{"compound": "gas-phase reaction Sc(OEt)3 + H2O → Sc(OH)(OEt)2 + EtOH", "method": "CCSD(T)//PBE0-D3(BJ)", "remark": "not checked against measurements; the saddle lies below the separated products; the reactants first form a complex; the barrier from the reactants' complex may be much higher", "activation enthalpy at 298 K (one step, from separated reactants) [kJ/mol]": -75.4}
{"compound": "the gas-phase abstraction Ga(C2H5)3 + H → Ga(CH3CH)(C2H5)2 + H2", "method": "PW6B95-D3(BJ)//ωB97X-D3(BJ)", "remark": "the same calculation in ωB97M-V missed its lab check on activation energies", "activation enthalpy at 298 K (from separated reactants, doublet path) [kJ/mol]": 10.2}
{"compound": "Al(CH₃)₂Cl + SiH₂Cl₂ → AlH(CH₃)Cl + SiHCl₂CH₃ (gas-phase ligand exchange)", "method": "PW6B95-D3(BJ)//ωB97X-D3(BJ)", "remark": "not checked against measurements", "activation enthalpy at 298 K (from separated reactants, singlet path) [kJ/mol]": 69.0}
{"compound": "gas-phase reaction Hf(CH3O)(MeCp)2(CH3) + cyclo[NHSiH2NHSiH2] → Hf(NHSiH2NHSiH2CH3)(CH3O)(MeCp)2", "system": "second reactant: a molecular model of a silazane ring of two Si; surface modeled: silicon nitride", "method": "PBE0-D3(BJ)//ωB97X-D3(BJ)", "remark": "not checked against measurements; a structure keeps a stray imaginary mode", "activation enthalpy at 298 K (from separated reactants, singlet path) [kJ/mol]": 58.1}
{"compound": "the gas-phase addition Mo((CH3)3CN)2(N(CH3)2)2 + H2 → MoH((CH3)3CNH)((CH3)3CN)(N(CH3)2)2", "method": "PBE0-D3(BJ)//ωB97X-D3(BJ)", "remark": "not checked against measurements", "activation enthalpy at 298 K (from separated reactants, singlet path) [kJ/mol]": 145.9}
{"compound": "gas-phase reaction Al(CH3CH(CH2)CH3)2I → AlH(CH3CH(CH2)CH3)I + CH3C(CH2)CH3", "method": "optB88-vdW//PBE0-D3(BJ)", "remark": "the same calculation in ωB97M-V missed its lab check on main-group barriers; the saddle lies below the separated products", "activation enthalpy at 298 K (one step) [kJ/mol]": 87.9}
{"compound": "the gas-phase reaction CH3N(CH3)CH2CHNCH3 → HN(CH3)2 + CH2CHNCH2", "method": "r2SCAN-D4//PBE0-D3(BJ)", "remark": "the same calculation in ωB97M-V missed its lab check on main-group barriers", "activation enthalpy at 298 K (one step) [kJ/mol]": 277.7}
{"compound": "gas-phase reaction Hf(CH3)2Cp2 + Si(OH)(NH2)3 → Hf(OSi(NH2)3)(CH3)2Cp + CpH", "system": "second reactant: a molecular model of a silanol on nitride; surface modeled: silicon nitride", "method": "PBE0-D3(BJ)//ωB97X-D3(BJ)", "remark": "not checked against measurements; part of the path wasn't followed, so the barrier may be higher", "activation enthalpy at 298 K (from separated reactants, singlet path) [kJ/mol]": 54.6}
{"compound": "gas-phase reaction BMe2Et → BHMe2 + C2H4", "method": "CCSD(T)//ωB97M-V", "remark": "the same calculation in ωB97M-V missed its lab check", "activation enthalpy at 298 K (one step) [kJ/mol]": 147.4}
{"compound": "gas-phase oxidative addition RhCp + CH3OH → RhH(CH3O)Cp", "method": "PW6B95-D3(BJ)//ωB97X-D3(BJ)", "remark": "the same calculation in ωB97M-V missed its lab check on activation energies", "activation enthalpy at 298 K (from separated reactants, triplet path) [kJ/mol]": 41.6}
{"compound": "the gas-phase protolysis MoBr4 + HI → MoBr3I + HBr", "method": "ωB97M-V//ωB97X-D3(BJ)", "remark": "this method missed its lab check on activation energies", "activation enthalpy at 298 K (from separated reactants, triplet path) [kJ/mol]": 55.1}
{"compound": "the gas-phase reaction InMe2(NHiPr) → InHMe2 + HN=CMe2", "method": "ωB97M-V//PBE0-D3(BJ)", "remark": "not checked against measurements", "activation enthalpy at 298 K (one step) [kJ/mol]": 118.8, "Gibbs energy of activation at 298 K and 1 bar (one step) [kJ/mol]": 123, "Gibbs energy of activation at 500 K and 1 bar (one step) [kJ/mol]": 124, "Gibbs energy of activation at 700 K and 1 bar (one step) [kJ/mol]": 125}
{"compound": "the gas-phase reaction Zn(C2H5)Cl → ZnHCl + C2H4", "method": "rev-vdW-DF2//PBE0-D3(BJ)", "remark": "the same calculation in ωB97M-V missed its lab check on main-group barriers", "activation enthalpy at 298 K (one step) [kJ/mol]": 208.2}
{"compound": "gas-phase conversion of ZrF₄ to Zr(NH₂NH)F₃ via protonolysis by N₂H₄ with release of HF", "method": "CCSD(T)//ωB97X-D3(BJ)", "remark": "the same calculation in ωB97M-V missed its lab check on activation energies; the saddle lies below the separated products; its basis overbinds saddles with such heavy atoms, so the barrier is probably too low", "activation enthalpy at 298 K (from separated reactants, singlet path) [kJ/mol]": 26.9}
{"compound": "the gas-phase protolysis MoH2Cp2 + CH3OH → MoH2(CH3O)Cp + CpH", "method": "r2SCAN-D4//ωB97X-D3(BJ)", "remark": "the same calculation in ωB97M-V missed its lab check on activation energies; the saddle lies below the separated products", "activation enthalpy at 298 K (from separated reactants, singlet path) [kJ/mol]": 126.2}
{"compound": "gas-phase reaction InMe2(OtBu) → InMe2(OH) + Me2C=CH2", "method": "ωB97M-V//PBE0-D3(BJ)", "remark": "not checked against measurements", "activation enthalpy at 298 K (one step) [kJ/mol]": 249.2, "Gibbs energy of activation at 298 K and 1 bar (one step) [kJ/mol]": 246, "Gibbs energy of activation at 500 K and 1 bar (one step) [kJ/mol]": 244, "Gibbs energy of activation at 700 K and 1 bar (one step) [kJ/mol]": 242}
{"compound": "gas-phase reaction Zr(iPr)Cl3 → ZrHCl3 + propene", "method": "PBE0-D3(BJ)", "remark": "not checked against measurements; the saddle lies below the separated products", "activation enthalpy at 298 K (one step) [kJ/mol]": 117.8, "activation entropy at 298 K and 1 bar (one step) [J/(mol K)]": -14}
{"compound": "RhCl(CO) + N₂O → RhOCl(CO) + N₂ (O transfer, gas phase)", "method": "r2SCAN-D4//ωB97X-D3(BJ)", "remark": "the same calculation in ωB97M-V missed its lab check on activation energies", "activation enthalpy at 298 K (from separated reactants, triplet path) [kJ/mol]": 51.1}
{"compound": "gas-phase reaction La(dmap)3 + H2O → La(OH)(dmap)2 + Hdmap", "system": "dmap: 1-dimethylamino-2-propoxo", "method": "PBE0-D3(BJ)", "remark": "not checked against measurements; the saddle lies below the separated products; the reactants first form a complex; the barrier from the reactants' complex may be much higher", "activation enthalpy at 298 K (one step, from separated reactants) [kJ/mol]": -59.0, "activation entropy at 298 K and 1 bar (one step, from separated reactants) [J/(mol K)]": -164}
{"compound": "gas-phase reaction Ti(OMe)4 + H2 → TiH(OMe)3 + MeOH", "method": "ωB97M(2)//PBE0-D3(BJ)", "remark": "not checked against measurements", "activation enthalpy at 298 K (one step, from separated reactants) [kJ/mol]": 137.7}
{"compound": "gas-phase reaction Zn(OtBu)2 → Zn(OH)(OtBu) + Me2C=CH2", "method": "ωB97M(2)//PBE0-D3(BJ)", "remark": "not checked against measurements", "activation enthalpy at 298 K (one step) [kJ/mol]": 248.9}
{"compound": "gas-phase oxidative addition (OA) step [Rh(acac)(CO)] + CH₃OH → [RhH(CH₃O)(acac)(CO)]", "system": "acac: acetylacetonate", "method": "PBE0-D3(BJ)//ωB97X-D3(BJ)", "remark": "the same calculation in ωB97M-V missed its lab check on activation energies", "activation enthalpy at 298 K (from separated reactants, singlet path) [kJ/mol]": 7.9}
{"compound": "the gas-phase reaction CoCp(CO) + B(OH)(OSiH3)2 → CoH(OB(OSiH3)2)Cp(CO)", "system": "second reactant: a molecular model of boron's hydroxyl; surface modeled: silica", "method": "PBE0-D3(BJ)//ωB97X-D3(BJ)", "remark": "not checked against measurements", "activation enthalpy at 298 K (from separated reactants, triplet path) [kJ/mol]": 126.4}
{"compound": "gas-phase reaction Al(dmap)Cl2 → Al(CH3N(CH2)CH3)Cl2 + CH3CHO", "system": "dmap: 1-dimethylamino-2-propoxide", "method": "PBE0-D3(BJ)", "remark": "the same calculation in ωB97M-V missed its lab check on main-group barriers; the saddle lies below the separated products", "activation enthalpy at 298 K (one step) [kJ/mol]": 257.7, "activation entropy at 298 K and 1 bar (one step) [J/(mol K)]": 19}